DFT results

Ca3MnGa3Ge2, (10-10) film, about 12 Å thick (on the ordered crystal's own axes), with Y for the outermost Ca; DFT (r2SCAN); magnetization M: 0.4 Bohr magnetons per atom
NaInP in C2/m, P-site Pb (PbP), 1 in 12; DFT (PBEsol); substitution energy: 1.4 eV
LaIr$_2$B$_2$C(100) surface in I4/mmm, 3.8 Å film; r²SCAN+SOC; work function: 4.1 eV
Mn$_2$Ga$_2$Sn(0001) surface in P-3m1, 14.9 Å film; DFT (LDA) (remark: doubtful: it includes the strain energy of another functional's geometry); surface energy per unit area: 1.9 J/m²
Ti3CN2 in Cmcm, (010) surface, 12.7 Å film; HISS; work function: 3.2 eV
Au$_6$CuIn$_2$(001) surface in P4$_2$/mnm, 8.0 Å film; hybrid DFT (HSE06); work function: 4.4 eV
Ti$_2$Nb$_2$C$_3$N in R-3m; DFT (r2SCAN); mean atomic volume: 11 Å^3/atom
Pd$_3$Au$_3$Ag$_3$In$_4$Sn$_2$ in R3; PET-OMat-S (machine-learned potential); mean atomic volume: 21 Å^3/atom
CsRbAu2S4 in P4/m; hybrid DFT (HSE06); formation enthalpy: -0.6 eV atom⁻¹
Hf$_3$ScGe$_4$Sb$_4$ in I4mm; PET-OMAD-S (machine-learned potential); bulk modulus B: 97 GPa
Y$_2$Ni$_3$TiGe$_4$ in P-4m2, Ni-site Pd (PdNi) (8-fold site), 1 in 12; DFT (r2SCAN); unit-cell edge length a: 4.030 Å; unit-cell edge length c: 10.30 Å; mean dopant–neighbour distance over the 8 closest atoms: 2.747 Å; relative change in mean atomic volume: 0.706 %
RuCo$_4$Al$_2$Si$_3$ in Amm2; DFT (r2SCAN) (remark: doubtful: it includes the strain energy of another functional's geometry); formation enthalpy: -0.5 eV atom⁻¹
Sc4Bi4Te3Se in I4mm; PET-MAD-S 1.6 (machine-learned potential); highest Γ-point phonon frequency of the simulation cell: 225.3 cm-1
ordered Zr$_{0.8}$Ti$_{0.2}$C in R-3m; DFT (LDA); density of states N(E) averaged over approximately E$_F$ ± 0.4 eV: 0.173 states/eV per atom
CoPt$_2$Ni$_3$(010) surface in Cm, 5.3 Å film; HISS (remark: doubtful: the cells may differ in a second way, such as a distortion that only some of them made, so their differences needn't come from the stated change); magnetization M: 1.0 Bohr magnetons per atom
Zr$_2$Nb$_2$C$_3$(11-20) surface in R-3m, 4.8 Å film; DFT (PBEsol); work function: 3.5 eV
Sc$_3$SiTe$_2$(010) surface in C2/m, 12.0 Å film; hybrid DFT (HSE06); density of states N(E) averaged over approximately E$_F$ ± 0.2 eV: 0.476 states/eV per atom
Co6Fe3Al2In in Immm; r²SCAN+rVV10; magnetization M: 1.3 Bohr magnetons per atom
Ti$_2$CrCN$_2$ in I4mm, neutral Cr vacancy (VCr), 30-atom cell; r²SCAN+rVV10 (remark: not the ground state); density of states N(E) averaged over approximately E$_F$ ± 0.4 eV: 0.176 states/eV per atom; electron spin polarization in an energy window around E$_F$: -5.64 %; net spin magnetic moment per cell: 10.94 Bohr magnetons; largest on-site spin moment: 2.348 Bohr magnetons
MgZrRuRh in P4mm, Mg-site Li (LiMg), 1 in 8; DFT (PBEsol); density of states N(E) averaged over approximately E$_F$ ± 0.4 eV: 0.526 states/eV per atom
TlSbP$_2$S$_6$ in P2$_1$, S-site Se (SeS) (site 4 of 6), 1 in 24; DFT (r2SCAN); unit-cell edge length a: 6.673 Å; b-axis length: 7.915 Å; unit-cell edge length c: 9.711 Å; average nearest-neighbor distance at the doped site: 2.124 Å; relative change in mean atomic volume: 0.480 %
YIrGa(001) surface in Pnma, 11.5 Å film; hybrid DFT (HSE06); work function: 2.9 eV
YIr$_4$Ge$_6$ in I-42m; rev-vdW-DF2; density of states N(E) averaged over approximately E$_F$ ± 0.4 eV: 0.314 states/eV per atom
beta1-Ni$_3$Si, Si-site Pd (PdSi), 1 in 8; DFT (r2SCAN); density of states N(E) averaged over approximately E$_F$ ± 0.4 eV: 0.755 states/eV per atom; electron spin polarization in an energy window around E$_F$: -28.28 %; largest on-site spin moment: 0.190 Bohr magnetons